[PW91] silver indium tin antimonide Ag₅InSnSb (Pmm2, No. 25), under biaxial strain of -3% in the (001) plane: calculated band gap = 0.0 eV